Computed values

At the BEEF-vdW level, VNbO4 (0 0 1) (I41/a, #88) (film 7.6 angstroms in thickness) shows a calculated band gap of 0.00 eV.
According to BLYP, niobium replacing titanium (Nb_Ti) in TiCoSi (P-62m, #189) (1 in every 9 substituted) (remark: doubtful: the average over energy may be far from the value at the Fermi level itself, and can even change the other way) has a density of states within about 0.4 eV of the Fermi level of 0.740 states/eV per atom.
At the SOGGA level, Sr3CaZn2 (1 1 0) (P4mm, #99) (film 5.4 angstroms in thickness) (remark: doubtful: it includes the strain energy of another functional's geometry) shows a surface energy of 0.53 J/m².
At the MACE-MPA-0 (machine-learned potential) level, Cs substituting for Ba in BaMgAg2In (I-4m2) (1 in 5) shows a substitution energy of 1.52 eV.
According to HISS, Pt5NiGe3 (0 1 0) (Amm2, #38) (film 5.8 angstroms in thickness) has a density of states within about 0.2 eV of the Fermi level of 0.270 states/eV per atom.
At the HSEsol level, a (001)-oriented slab of ScSe2 (film thickness ~10 Å) shows an electron affinity of 4.04 eV.
At the rVV10 level, AlGeSe (C2/m, #12) shows a calculated band gap of 0.32 eV.
According to DFT (PBEsol), SrMnTeO6 (P312) has a lowest optical phonon at the zone centre (negative if imaginary) of 124.4 cm⁻¹.
At the BEEF-vdW level, VSn3SSe7 (Cm, #8) shows a magnetic moment of 0.07 μB per atom.
According to r2SCAN meta-GGA, a neutral Zr-on-Si antisite (next to 6 Sc and 3 Zr) in ScZrSi (P-62m) (27-atom cell, from the pure elements) has a formation energy of 3.52 eV.
At the r2SCAN meta-GGA level, Ta4C2SbAs (P-6m2) shows a formation energy of -0.54 eV per atom.
According to PET-OMat-S (machine-learned potential), CaMg2Cu4 (I4/mmm) has a volume of 17.2 Å³ per atom.